Simulation summary

crystal & space group & case & method & remark & result \\
\hline
In3GaP3Sb & Pm & - & DFT-PBEsol & - & enthalpy of formation -0.15 eV atom⁻¹ \\
RhNiCuSn & F-43m & - & DFT-PBEsol & without LO-TO splitting & highest Γ-point phonon frequency 219 1/cm \\
GaAl2P3 & I-4m2 & - & WC & - & calculated band gap 1.46 eV \\
WNbGe₂ & P6̄m2 & - & vdW-DF3-opt2 & - & V/N 16.4 Å³ per atom \\
BaScTe₂F & P4/mmm & - & mTASK & - & effective mass of electrons 0.35 m₀ \\
ZrGe & Fm3̄m & - & DFT-r2SCAN & without LO-TO splitting & highest Γ-point phonon frequency 244 1/cm \\
In₅Cu & P3̄m1 & - & DFT-HSE06 & - & enthalpy of formation 0.04 eV atom⁻¹ \\
Ba₄SrAu₂S₇O & Cm & -1.5% (100) biaxial strain & DFT-HSE06 & - & minimum optical phonon frequency ω_min at the Γ point (imaginary modes negative) 28.14 1/cm \\
Ba₂Te₂SeS & P1 & -2.4% (001) biaxial strain & DFT-PBEsol & doubtful & elastic strain energy 7.172 meV per atom \\
Rb₂TiCl₄Br₂ & I4/mmm & +0.8% (001) biaxial strain & PET-OMat-S+D3(BJ) (machine-learned potential) & - & V/N 29.1 Å³ per atom \\
MgNi₂In & P4/mmm & - & DFT-PBEsol & - & minimum optical phonon frequency ω_min at the Γ point (imaginary modes negative) 92.01 1/cm; ρph(300 K) in the ab plane 8.019 micro-ohm cm; c-axis electron-phonon resistivity at room temperature 6.712 micro-ohm cm; EPC constant λ 0.240; mean free path le of conduction electrons at room temperature 13.42 nm \\
LaYCo & Immm & -0.8% [100] uniaxial strain & DFT-PBEsol & without LO-TO splitting & highest Γ-point phonon frequency 187 1/cm \\
YAgSe2 & C2/m & - & DFT-r2SCAN & - & enthalpy of formation -1.43 eV atom⁻¹ \\
MnBiSbO6 & P312 & - & rMS-RPBEl & - & magnetization M 0.55 μ_B/atom \\
Fe₃Ga & Immm & - & DFT-r2SCAN & - & minimum optical phonon frequency ω_min at the Γ point (imaginary modes negative) 137.2 1/cm \\
Pb7SnSe8 & Fm-3m & on the lattice of Pb7SnS8 & DFT-r2SCAN & - & avg. NN distance rNN 2.964 Å; mean bond length between the Se site and its 6 nearest neighbours 2.978 Å \\
SrRu₂O₆ & P3̄1m & - & rVV10 & - & minimum optical phonon frequency ω_min at the Γ point (imaginary modes negative) 106.5 1/cm \\
Ga₃Al₂P₃Sb₂ & Imm2 & -3% (001) biaxial strain, out-of-plane dimension fixed & PBE0 & - & calculated minimum vertical band gap 1.568 eV \\
HfNi₅ & Cmmm & -1.5% (100) biaxial strain & DFT-r2SCAN & without LO-TO splitting & highest Γ-point phonon frequency 274 1/cm \\
Ca₃HgF₈ & Pm3̄m & - & DFT (LDA) & - & V/N 12.9 Å³ per atom \\
Si₂CSn & Fmm2 & -1.5% (010) biaxial strain & PET-OMAD-S (machine-learned potential) & - & elastic strain energy 5.342 meV per atom; average in-plane stress (tensile positive) -3.232 GPa \\
Mg₂PtZn₃ & R3̄m & - & BLYP & without LO-TO splitting & highest Γ-point phonon frequency 325 1/cm \\
Sc₃InN₄ & P4/mmm & +1% [001] uniaxial strain & DFT-r2SCAN & - & a-axis lattice constant 3.206 Å; c-axis lattice parameter 9.230 Å; D_calc 5.352 g cm⁻³; avg. NN distance rNN 2.255 Å; shortest Sc–X distance (X in the first shell) 2.234 Å; d_max from Sc to its first coordination shell 2.343 Å \\
SrPdNi₄ & P6̄m2 & - & DFT-PBEsol & - & bulk modulus 127 GPa \\
Cs2Pb2Br3Cl3 & Cm & - & DFT (LDA) & doubtful: it relaxed to a cell whose proportions differ from the given one's by over 8% & V/N 32.5 Å³ per atom \\
Y₂ScInN₄ & Cmmm & -2% [010] uniaxial strain & DFT-r2SCAN & - & a-axis lattice constant 6.745 Å; b 9.339 Å; c-axis lattice parameter 3.389 Å; D_calc 6.124 g cm⁻³; avg. NN distance rNN 2.318 Å; shortest In–X distance (X in the first shell) 2.405 Å \\
Sr₅Se₄Te & Immm & - & PET-OMat-S+D3(BJ) (machine-learned potential) & - & minimum optical phonon frequency ω_min at the Γ point (imaginary modes negative) 54.18 1/cm \\
SeO2 & Pmc21 & - & r2SCAN+D4 & - & calculated band gap 4.15 eV \\
YTiAg₄ & Cmmm & - & DFT-r2SCAN & - & V/N 19.2 Å³ per atom \\
Cd3HgO4 & Pm-3m & - & DFT-r2SCAN & - & V/N 13.4 Å³ per atom \\
Pd₃Al & P4/mbm & - & vdW-DF3-opt2 & - & enthalpy of formation -0.64 eV atom⁻¹ \\
B₄P₂AsSb & Pmm2 & - & GFN1-xTB (tight binding) & - & V/N 13.3 Å³ per atom \\